Relaxed structures from a DFT study of these cases:
- the reaction Cu(tfac)* + Cl* + Htfac(g) → Cu(tfac)2* + HCl(g) (tfac = trifluoroacetylacetonate) at a top Cu atom (originally bonded to 4 Cl) on CuCl2(001)
- the reaction Cu(tfac)2* → Cu vacancy + Cu(tfac)2(g) (tfac = trifluoroacetylacetonate) at a top Cu atom (originally bonded to 4 Cl) on CuCl2(001)
- the reaction Cu* + 2 Cl* → Cu vacancy + CuCl2(g) at a top Cu atom (originally bonded to 4 Cl) on CuCl2(001)
- the reaction Cu* + 2 Cl* + 2 Htfac(g) → Cu vacancy + Cu(tfac)2(g) + 2 HCl(g) (tfac = trifluoroacetylacetonate) at a top Cu atom (originally bonded to 4 Cl) on CuCl2(001)
- the etch reaction CuCl2(s) + 2 Htfac(g) → Cu(tfac)2(g) + 2 HCl(g) (tfac = trifluoroacetylacetonate) of bulk CuCl2 (C2/m)
- a top Cu atom (originally bonded to 4 Cl) carrying 1 tfac (the surface has 1 Cl fewer; tfac = trifluoroacetylacetonate) on CuCl2(001)
- a top Cu atom (originally bonded to 4 Cl) carrying 2 tfac (the surface has 2 Cl fewer; tfac = trifluoroacetylacetonate) on CuCl2(001)

They can include metastable forms and reference structures, such as a clean host or a free molecule. Learned potentials proposed many of the starting structures, and made any amorphous part.

A slab (C10Cl58Cu30F6H8O4, net moment 29.2 μB), relaxed in r2SCAN+rVV10 with the first 30 atoms held:
116
Lattice="13.0369 0 0 -2.5868 12.7777 0 0 0 27.5" pbc="T T F"
Cl 9.778 0.508 6
Cl 6.129 1.36 6
Cl 2.48 2.212 6.001
Cl 11.868 3.064 6
Cl 8.219 3.916 6
Cl 4.57 4.767 6.001
Cl 0.921 5.619 6
Cl 10.309 6.471 6
Cl 6.66 7.323 6.001
Cl 3.011 8.175 6
Cl -0.638 9.027 6
Cl 8.75 9.879 6
Cl 5.101 10.73 6
Cl 1.452 11.582 6
Cl -2.197 12.434 6.001
Cu 4.473 0.582 7.36
Cu 0.824 1.434 7.36
Cu 10.212 2.286 7.36
Cu 6.563 3.138 7.36
Cu 2.914 3.989 7.36
Cu -0.735 4.841 7.36
Cu 8.653 5.693 7.36
Cu 5.004 6.545 7.36
Cu 1.355 7.397 7.36
Cu 10.743 8.249 7.36
Cu 7.094 9.1 7.36
Cu 3.445 9.952 7.36
Cu -0.204 10.804 7.36
Cu 9.184 11.656 7.36
Cu 5.535 12.508 7.36
Cl 12.207 0.651 8.723
Cl 8.56 1.504 8.722
Cl 4.907 2.358 8.713
Cl 1.245 3.217 8.709
Cl 10.645 4.065 8.718
Cl 6.995 4.917 8.714
Cl 3.346 5.766 8.718
Cl -0.301 6.622 8.721
Cl 9.086 7.476 8.715
Cl 5.443 8.321 8.722
Cl 1.79 9.173 8.721
Cl -1.861 10.028 8.721
Cl 7.534 10.871 8.727
Cl 3.884 11.729 8.72
Cl 0.228 12.582 8.718
Cl 3.26 3.481 11.592
Cl 4.819 0.255 11.748
Cl 6.907 2.823 11.718
Cl -0.401 4.577 11.737
Cl 8.962 5.411 11.68
Cl 11.062 7.955 11.721
Cl 0.151 10.479 11.735
Cl 1.108 1.067 11.791
Cl 10.583 1.999 11.764
Cl 5.347 6.26 11.847
Cl 1.821 7.055 11.775
Cl 3.806 9.662 11.755
Cl 5.987 12.163 11.81
Cl 9.401 11.35 11.923
Cu 3.592 5.41 12.736
Cu 7.149 4.757 12.939
Cu 2.108 8.948 13.031
Cu -1.575 9.765 13.036
Cu 8.891 1.25 13.087
Cu 5.245 2.054 13.074
Cu 1.649 2.897 13.063
Cu 10.971 3.804 13.094
Cu 0.078 6.32 13.102
Cu 9.448 7.104 13.095
Cu 0.58 12.271 13.095
Cu 12.503 0.421 13.218
Cu 4.383 11.312 13.198
Cu 7.914 10.737 13.481
Cl 2.143 4.78 14.315
Cl 9.719 9.011 14.336
Cl 7.245 0.449 14.435
Cl 9.322 3.037 14.445
Cl 5.646 3.836 14.414
Cl 11.399 5.612 14.445
Cl 7.764 6.407 14.395
Cl 0.501 8.111 14.426
Cl 3.597 1.265 14.463
Cl 0.013 2.253 14.49
Cl 6.213 9.83 14.471
Cl 2.605 10.631 14.472
Cl -1.063 11.464 14.47
Cl 8.361 12.585 14.739
H 8.985 1.417 16.966
H 10.702 10.637 17.025
H -1.727 8.959 17.145
F 6.372 5.37 17.16
F 2.043 8.979 17.23
H 7.257 1.715 17.308
Cu 6.442 9.852 17.36
O 8.311 10.096 17.388
O 6.353 11.732 17.423
F 8.495 5.098 17.478
O 6.557 7.978 17.51
C 9.199 9.197 17.486
O 4.58 9.629 17.54
F 1.401 11.023 17.539
C 5.312 12.448 17.518
C 8.139 1.147 17.596
H 9.762 7.127 17.629
C 7.644 7.335 17.589
C 8.936 7.819 17.57
C 10.613 9.69 17.553
C 3.755 10.586 17.626
C 4.002 11.943 17.6
H 3.174 12.633 17.664
C 7.427 5.829 17.826
C 2.315 10.105 17.884
H 8.397 1.398 18.629
H 10.869 9.859 18.603
F 7.207 5.623 19.139
F 2.168 9.862 19.201

A slab (C10Cl58Cu30F6H8O4, net moment 29.3 μB), relaxed in r2SCAN+rVV10 with the first 30 atoms held:
116
Lattice="13.0369 0 0 -2.5868 12.7777 0 0 0 27.5" pbc="T T F"
Cl 9.778 0.508 6
Cl 6.129 1.36 6
Cl 2.48 2.212 6.001
Cl 11.868 3.064 6
Cl 8.219 3.916 6
Cl 4.57 4.767 6.001
Cl 0.921 5.619 6
Cl 10.309 6.471 6
Cl 6.66 7.323 6.001
Cl 3.011 8.175 6
Cl -0.638 9.027 6
Cl 8.75 9.879 6
Cl 5.101 10.73 6
Cl 1.452 11.582 6
Cl -2.197 12.434 6.001
Cu 4.473 0.582 7.36
Cu 0.824 1.434 7.36
Cu 10.212 2.286 7.36
Cu 6.563 3.138 7.36
Cu 2.914 3.989 7.36
Cu -0.735 4.841 7.36
Cu 8.653 5.693 7.36
Cu 5.004 6.545 7.36
Cu 1.355 7.397 7.36
Cu 10.743 8.249 7.36
Cu 7.094 9.1 7.36
Cu 3.445 9.952 7.36
Cu -0.204 10.804 7.36
Cu 9.184 11.656 7.36
Cu 5.535 12.508 7.36
Cl 12.196 0.666 8.71
Cl 8.555 1.505 8.721
Cl 4.91 2.354 8.717
Cl 1.247 3.217 8.711
Cl 10.642 4.067 8.716
Cl 6.992 4.916 8.716
Cl 3.348 5.764 8.722
Cl -0.298 6.62 8.722
Cl 9.086 7.475 8.715
Cl 5.441 8.319 8.72
Cl 1.793 9.171 8.725
Cl -1.854 10.024 8.716
Cl 7.53 10.88 8.72
Cl 3.883 11.726 8.724
Cl 0.232 12.58 8.722
Cl 3.312 3.486 11.618
Cl 9.765 11.357 11.596
Cl 1.231 1.104 11.696
Cl 10.545 2.016 11.727
Cl -0.403 4.579 11.739
Cl 8.941 5.458 11.71
Cl 4.894 0.244 11.789
Cl 6.927 2.848 11.767
Cl 1.805 7.067 11.822
Cl 11.112 7.962 11.766
Cl 0.223 10.462 11.795
Cl 5.951 12.132 11.8
Cl 5.314 6.273 11.931
Cl 7.422 8.836 11.883
Cl 3.833 9.636 11.866
Cu 7.886 10.752 12.714
Cu 3.53 5.424 12.755
Cu 12.587 0.347 13.011
Cu 1.648 2.884 13.041
Cu 7.181 4.782 13.002
Cu 9.25 7.334 12.975
Cu 8.912 1.238 13.11
Cu 5.258 2.098 13.107
Cu 10.97 3.798 13.099
Cu 0.032 6.33 13.12
Cu 2.082 8.958 13.092
Cu -1.56 9.774 13.075
Cu 4.166 11.489 13.089
Cu 0.601 12.288 13.116
Cl 2.106 4.724 14.343
Cl 8.288 12.294 14.285
Cl -0.022 2.117 14.393
Cl 9.83 9.018 14.447
Cl 7.285 0.416 14.481
Cl 3.611 1.286 14.472
Cl 9.376 2.975 14.483
Cl 5.683 3.852 14.481
Cl 11.447 5.541 14.482
Cl 7.831 6.399 14.468
Cl 0.536 8.078 14.51
Cl 2.579 10.673 14.53
Cl -1.065 11.517 14.472
H 4.563 7.639 14.669
C 4.262 7.566 15.723
H 3.613 6.703 15.854
H 3.735 8.486 15.976
C 5.517 7.454 16.529
O 6.213 8.511 16.597
H -0.747 9.33 16.78
F 9.493 0.242 17.009
H 5.187 5.392 17.032
C 5.868 6.224 17.111
F 11.535 0.949 17.158
Cu 7.935 8.671 17.326
O 7.657 10.533 17.313
F 8.519 4.146 17.514
C 8.583 11.384 17.457
C 10.657 0.05 17.62
C 9.942 11.159 17.568
H -2.425 12.003 17.614
C 7.109 6.029 17.684
O 9.765 8.801 17.712
C 10.464 9.86 17.68
O 8.055 6.861 17.819
C -1.095 9.653 17.766
H -0.57 10.566 18.037
F 6.472 3.764 18.11
C 7.485 4.633 18.206
H -0.872 8.851 18.469
F 10.48 0.29 18.934
F 7.842 4.708 19.495

A slab (C10Cl58Cu30F6H8O4, net moment 28.8 μB), relaxed in r2SCAN+rVV10 with the first 30 atoms held:
116
Lattice="13.0369 0 0 -2.5868 12.7777 0 0 0 27.5" pbc="T T F"
Cl 9.778 0.508 6
Cl 6.129 1.36 6
Cl 2.48 2.212 6.001
Cl 11.868 3.064 6
Cl 8.219 3.916 6
Cl 4.57 4.767 6.001
Cl 0.921 5.619 6
Cl 10.309 6.471 6
Cl 6.66 7.323 6.001
Cl 3.011 8.175 6
Cl -0.638 9.027 6
Cl 8.75 9.879 6
Cl 5.101 10.73 6
Cl 1.452 11.582 6
Cl -2.197 12.434 6.001
Cu 4.473 0.582 7.36
Cu 0.824 1.434 7.36
Cu 10.212 2.286 7.36
Cu 6.563 3.138 7.36
Cu 2.914 3.989 7.36
Cu -0.735 4.841 7.36
Cu 8.653 5.693 7.36
Cu 5.004 6.545 7.36
Cu 1.355 7.397 7.36
Cu 10.743 8.249 7.36
Cu 7.094 9.1 7.36
Cu 3.445 9.952 7.36
Cu -0.204 10.804 7.36
Cu 9.184 11.656 7.36
Cu 5.535 12.508 7.36
Cl 12.203 0.66 8.717
Cl 8.548 1.515 8.718
Cl 4.91 2.356 8.721
Cl 1.251 3.218 8.715
Cl 10.648 4.063 8.716
Cl 6.99 4.919 8.721
Cl 3.352 5.761 8.731
Cl -0.296 6.617 8.723
Cl 9.088 7.47 8.71
Cl 5.442 8.314 8.724
Cl 1.79 9.171 8.722
Cl -1.859 10.028 8.718
Cl 7.524 10.884 8.711
Cl 3.88 11.727 8.715
Cl 0.225 12.587 8.715
Cl 3.275 3.507 11.623
Cl 4.931 0.068 11.681
Cl 1.147 1.097 11.73
Cl 9.14 5.39 11.662
Cl 11.195 7.935 11.738
Cl 7.672 8.737 11.673
Cl 0.189 10.46 11.74
Cl 10.546 1.999 11.755
Cl -0.377 4.543 11.759
Cl 1.757 7.075 11.761
Cl 3.794 9.631 11.798
Cl 9.583 11.323 11.769
Cl 5.908 12.215 11.758
Cl 6.746 3.069 11.898
Cl 5.207 6.35 12.121
Cu 4.896 2.116 12.605
Cu 7.072 5.19 12.573
Cu 3.278 5.544 12.681
Cu 9.285 7.325 12.898
Cu 12.553 0.318 13.117
Cu 1.558 2.876 13.06
Cu 10.948 3.788 13.103
Cu -0.045 6.367 13.08
Cu 2.087 8.964 13.073
Cu -1.527 9.765 13.065
Cu 7.847 10.475 13.065
Cu 0.689 12.231 13.097
Cu 8.952 1.165 13.157
Cu 4.45 11.253 13.268
Cl 3.669 1.371 14.343
Cl 7.725 6.394 14.336
Cl 2.059 4.708 14.36
Cl 9.879 8.95 14.418
Cl 6.171 9.827 14.401
Cl 7.303 0.39 14.511
Cl -0.037 2.112 14.474
Cl 9.373 2.949 14.5
Cl 11.429 5.528 14.484
Cl 0.494 8.102 14.45
Cl 2.605 10.619 14.535
Cl -0.997 11.514 14.455
Cl 8.322 12.303 14.458
H 6.631 3.215 15.463
C 6.445 3.164 16.542
H 6.584 11.854 16.64
H 5.75 2.349 16.728
H 7.408 2.984 17.015
H 3.848 3.796 16.973
C 5.889 4.482 16.971
F 1.893 6.895 16.981
C 4.499 4.644 17.112
F 10.859 7.393 17.087
O 6.746 5.396 17.174
Cu 6.408 7.21 17.441
F 11.011 9.527 17.423
C 3.966 5.865 17.458
O 8.25 7.422 17.547
C 8.275 9.806 17.514
H 8.911 10.677 17.476
F 1.822 4.825 17.618
O 4.566 6.976 17.595
C 8.836 8.551 17.564
O 6.044 9.02 17.621
C 6.88 9.972 17.555
H 5.216 11.303 17.633
C 6.299 11.35 17.566
C 2.465 5.986 17.771
C 10.356 8.415 17.769
H 6.712 11.918 18.402
F 2.312 6.379 19.043
F 10.584 8.194 19.078

A slab (C10Cl58Cu30F6H8O4, net moment 29.4 μB), relaxed in r2SCAN+rVV10 with the first 30 atoms held:
116
Lattice="13.0369 0 0 -2.5868 12.7777 0 0 0 27.5" pbc="T T F"
Cl 9.778 0.508 6
Cl 6.129 1.36 6
Cl 2.48 2.212 6.001
Cl 11.868 3.064 6
Cl 8.219 3.916 6
Cl 4.57 4.767 6.001
Cl 0.921 5.619 6
Cl 10.309 6.471 6
Cl 6.66 7.323 6.001
Cl 3.011 8.175 6
Cl -0.638 9.027 6
Cl 8.75 9.879 6
Cl 5.101 10.73 6
Cl 1.452 11.582 6
Cl -2.197 12.434 6.001
Cu 4.473 0.582 7.36
Cu 0.824 1.434 7.36
Cu 10.212 2.286 7.36
Cu 6.563 3.138 7.36
Cu 2.914 3.989 7.36
Cu -0.735 4.841 7.36
Cu 8.653 5.693 7.36
Cu 5.004 6.545 7.36
Cu 1.355 7.397 7.36
Cu 10.743 8.249 7.36
Cu 7.094 9.1 7.36
Cu 3.445 9.952 7.36
Cu -0.204 10.804 7.36
Cu 9.184 11.656 7.36
Cu 5.535 12.508 7.36
Cl 12.199 0.664 8.713
Cl 8.557 1.503 8.722
Cl 4.909 2.355 8.716
Cl 1.247 3.217 8.711
Cl 10.643 4.065 8.717
Cl 6.99 4.917 8.714
Cl 3.346 5.764 8.72
Cl -0.297 6.618 8.722
Cl 9.084 7.476 8.714
Cl 5.442 8.321 8.721
Cl 1.795 9.169 8.725
Cl -1.854 10.024 8.717
Cl 7.531 10.88 8.721
Cl 3.884 11.725 8.725
Cl 0.231 12.581 8.722
Cl 3.312 3.465 11.611
Cl 9.748 11.353 11.631
Cl 1.232 1.082 11.723
Cl 10.574 1.969 11.737
Cl 6.948 2.804 11.723
Cl -0.368 4.541 11.74
Cl 8.949 5.437 11.682
Cl 11.146 7.915 11.729
Cl 4.918 0.2 11.771
Cl 1.838 7.029 11.835
Cl 0.257 10.434 11.765
Cl 5.99 12.075 11.85
Cl 5.341 6.236 11.883
Cl 7.458 8.819 11.903
Cl 3.869 9.596 11.896
Cu 3.584 5.392 12.776
Cu 7.941 10.686 12.84
Cu 7.183 4.764 12.945
Cu 9.274 7.296 12.947
Cu 5.262 2.067 13.049
Cu -1.509 9.728 13.037
Cu 12.603 0.321 13.061
Cu 8.914 1.206 13.099
Cu 1.657 2.871 13.052
Cu 10.994 3.771 13.083
Cu 0.054 6.303 13.119
Cu 2.118 8.911 13.118
Cu 4.207 11.431 13.138
Cu 0.635 12.24 13.106
Cl -0.008 2.107 14.422
Cl 9.338 2.993 14.42
Cl 5.654 3.854 14.384
Cl 2.146 4.704 14.354
Cl 9.863 8.986 14.383
Cl 8.325 12.269 14.383
Cl 7.284 0.413 14.492
Cl 3.641 1.254 14.452
Cl 11.459 5.509 14.473
Cl 7.846 6.348 14.477
Cl 0.525 8.061 14.499
Cl 2.598 10.63 14.547
Cl -1.033 11.471 14.454
F 5.947 9.847 15.126
C 5.978 9.913 16.484
F 6.182 11.191 16.817
H -1.643 9.185 16.916
F 4.781 9.548 16.932
C 7.088 8.983 16.999
F 11.062 3.147 17.15
H 4.269 3.955 17.13
O 6.72 7.776 17.085
H 8.468 10.595 17.149
H 5.009 2.328 17.178
C 8.331 9.529 17.247
F 9.705 1.475 17.388
O 6.387 5.221 17.445
Cu 7.915 6.331 17.362
C 6.368 3.956 17.515
H 7.393 2.067 17.575
C 7.513 3.139 17.551
C 5.012 3.326 17.615
C 8.784 3.677 17.591
O 9.127 4.895 17.561
O 9.409 7.458 17.637
C 9.44 8.722 17.565
C 9.977 2.725 17.793
C 10.777 9.352 17.804
H 10.697 10.422 17.979
H -1.766 8.86 18.641
H 4.75 3.237 18.674
F 10.273 2.668 19.107

A slab (C10Cl58Cu30F6H8O4, net moment 29 μB), relaxed in r2SCAN+rVV10 with the first 30 atoms held:
116
Lattice="13.0369 0 0 -2.5868 12.7777 0 0 0 27.5" pbc="T T F"
Cl 9.778 0.508 6
Cl 6.129 1.36 6
Cl 2.48 2.212 6.001
Cl 11.868 3.064 6
Cl 8.219 3.916 6
Cl 4.57 4.767 6.001
Cl 0.921 5.619 6
Cl 10.309 6.471 6
Cl 6.66 7.323 6.001
Cl 3.011 8.175 6
Cl -0.638 9.027 6
Cl 8.75 9.879 6
Cl 5.101 10.73 6
Cl 1.452 11.582 6
Cl -2.197 12.434 6.001
Cu 4.473 0.582 7.36
Cu 0.824 1.434 7.36
Cu 10.212 2.286 7.36
Cu 6.563 3.138 7.36
Cu 2.914 3.989 7.36
Cu -0.735 4.841 7.36
Cu 8.653 5.693 7.36
Cu 5.004 6.545 7.36
Cu 1.355 7.397 7.36
Cu 10.743 8.249 7.36
Cu 7.094 9.1 7.36
Cu 3.445 9.952 7.36
Cu -0.204 10.804 7.36
Cu 9.184 11.656 7.36
Cu 5.535 12.508 7.36
Cl 12.2 0.659 8.714
Cl 8.562 1.5 8.72
Cl 4.905 2.361 8.717
Cl 1.253 3.214 8.716
Cl 10.636 4.069 8.716
Cl 6.998 4.912 8.718
Cl 3.341 5.773 8.712
Cl -0.304 6.62 8.714
Cl 9.082 7.478 8.719
Cl 5.446 8.318 8.727
Cl 1.789 9.174 8.717
Cl -1.86 10.028 8.713
Cl 7.535 10.87 8.729
Cl 3.886 11.727 8.724
Cl 0.231 12.583 8.719
Cl 1.231 1.093 11.718
Cl 7.064 2.619 11.686
Cl 3.291 3.659 11.715
Cl -0.418 4.526 11.722
Cl 5.349 6.179 11.706
Cl 1.718 7.075 11.73
Cl 11.228 7.93 11.697
Cl 9.694 11.301 11.683
Cl 4.897 0.222 11.754
Cl 10.587 1.959 11.761
Cl 8.788 5.651 11.831
Cl 3.809 9.649 11.778
Cl 0.218 10.513 11.752
Cl 6.015 12.062 11.857
Cu 6.867 4.763 12.523
Cl 7.203 8.711 12.525
Cu 9.198 7.69 12.686
Cu 7.866 10.749 12.936
Cu 5.308 2.059 13.037
Cu 1.622 2.886 13.044
Cu 12.619 0.289 13.075
Cu 8.911 1.218 13.11
Cu 11.022 3.736 13.132
Cu 3.679 5.507 13.066
Cu 0.041 6.303 13.081
Cu -1.404 9.704 13.1
Cu 4.17 11.441 13.077
Cu 0.643 12.263 13.125
Cu 2.312 8.735 13.217
Cl 5.714 3.931 14.283
Cl 3.676 1.296 14.449
Cl -0.01 2.076 14.436
Cl 1.99 4.675 14.377
Cl 0.482 8.081 14.442
Cl 9.936 8.93 14.419
Cl 7.269 0.405 14.477
Cl 9.364 2.976 14.468
Cl 11.458 5.507 14.471
Cl 3.983 7.254 14.469
Cl 2.643 10.605 14.535
Cl -1.01 11.488 14.484
Cl 8.34 12.318 14.452
F 8.114 6.082 15.026
H 5.853 11.113 15.927
C 8.011 6.159 16.376
H 7.92 8.807 16.414
C 6.792 7.03 16.729
C 6.951 8.398 16.659
F 9.15 6.689 16.833
F 7.899 4.926 16.851
C 6.115 10.748 16.925
H 2.705 3.041 16.955
O 5.756 6.364 17.02
C 5.891 9.271 16.953
H 7.155 11.002 17.115
H 0.962 3.304 17.245
Cu 4.055 7.147 17.205
O 4.712 8.903 17.238
F 0.219 9.397 17.303
O 3.415 5.399 17.403
F -1.056 7.649 17.386
C 2.2 5.043 17.474
C 1.108 5.926 17.522
O 2.386 7.938 17.523
C 1.969 3.565 17.562
H 0.105 5.528 17.551
C 1.298 7.291 17.577
H 5.452 11.243 17.632
C 0.077 8.192 17.845
H 2.105 3.256 18.602
F -0.056 8.35 19.177

A slab (C10Cl58Cu30F6H8O4, net moment 29 μB), relaxed in r2SCAN+rVV10 with the first 30 atoms held:
116
Lattice="13.0369 0 0 -2.5868 12.7777 0 0 0 27.5" pbc="T T F"
Cl 9.778 0.508 6
Cl 6.129 1.36 6
Cl 2.48 2.212 6.001
Cl 11.868 3.064 6
Cl 8.219 3.916 6
Cl 4.57 4.767 6.001
Cl 0.921 5.619 6
Cl 10.309 6.471 6
Cl 6.66 7.323 6.001
Cl 3.011 8.175 6
Cl -0.638 9.027 6
Cl 8.75 9.879 6
Cl 5.101 10.73 6
Cl 1.452 11.582 6
Cl -2.197 12.434 6.001
Cu 4.473 0.582 7.36
Cu 0.824 1.434 7.36
Cu 10.212 2.286 7.36
Cu 6.563 3.138 7.36
Cu 2.914 3.989 7.36
Cu -0.735 4.841 7.36
Cu 8.653 5.693 7.36
Cu 5.004 6.545 7.36
Cu 1.355 7.397 7.36
Cu 10.743 8.249 7.36
Cu 7.094 9.1 7.36
Cu 3.445 9.952 7.36
Cu -0.204 10.804 7.36
Cu 9.184 11.656 7.36
Cu 5.535 12.508 7.36
Cl 12.201 0.658 8.714
Cl 8.562 1.5 8.721
Cl 4.905 2.359 8.716
Cl 1.254 3.212 8.716
Cl 10.637 4.068 8.717
Cl 6.998 4.912 8.719
Cl 3.342 5.771 8.712
Cl -0.303 6.619 8.715
Cl 9.083 7.478 8.72
Cl 5.446 8.319 8.727
Cl 1.79 9.174 8.717
Cl -1.859 10.027 8.714
Cl 7.535 10.87 8.73
Cl 3.885 11.728 8.724
Cl 0.232 12.582 8.718
Cl 1.225 1.114 11.721
Cl 7.058 2.644 11.682
Cl 3.283 3.683 11.718
Cl -0.422 4.551 11.728
Cl 5.338 6.207 11.708
Cl 1.71 7.098 11.736
Cl 11.219 7.952 11.704
Cl 9.684 11.317 11.689
Cl 4.889 0.247 11.752
Cl 10.58 1.984 11.759
Cl 8.781 5.678 11.836
Cl 3.802 9.672 11.777
Cl 0.21 10.536 11.754
Cl 6.006 12.083 11.852
Cu 6.855 4.788 12.519
Cl 7.191 8.73 12.547
Cu 9.192 7.714 12.697
Cu 7.858 10.769 12.948
Cu 5.302 2.086 13.032
Cu 1.613 2.909 13.045
Cu 12.616 0.306 13.082
Cu 8.912 1.241 13.108
Cu 11.011 3.762 13.132
Cu 3.674 5.531 13.071
Cu 0.034 6.328 13.088
Cu -1.41 9.724 13.108
Cu 4.164 11.461 13.073
Cu 0.631 12.289 13.119
Cu 2.308 8.756 13.223
Cl 5.709 3.95 14.283
Cl 3.673 1.316 14.445
Cl -0.014 2.097 14.44
Cl 1.986 4.695 14.381
Cl 0.476 8.108 14.447
Cl 9.931 8.952 14.43
Cl 7.267 0.425 14.468
Cl 9.357 2.995 14.47
Cl 11.45 5.53 14.476
Cl 3.976 7.275 14.478
Cl 2.645 10.63 14.535
Cl -1.014 11.514 14.487
Cl 8.329 12.346 14.456
F 8.097 6.104 15.032
H 5.711 11.136 15.977
C 7.991 6.174 16.382
H 7.886 8.82 16.411
C 6.768 7.04 16.736
C 6.921 8.409 16.663
F 9.126 6.706 16.845
F 7.881 4.939 16.851
C 6.076 10.756 16.936
H 2.703 3.035 16.967
O 5.736 6.37 17.032
C 5.86 9.277 16.964
H 7.128 11.015 17.031
H 0.954 3.293 17.227
Cu 4.03 7.148 17.217
O 4.685 8.905 17.259
F 0.186 9.385 17.325
O 3.396 5.396 17.408
F -1.082 7.63 17.372
C 2.182 5.035 17.476
C 1.087 5.914 17.524
O 2.356 7.932 17.532
C 1.956 3.557 17.561
H 0.086 5.513 17.552
C 1.272 7.28 17.583
H 5.482 11.235 17.713
C 0.044 8.172 17.85
H 2.073 3.248 18.603
F -0.103 8.313 19.182
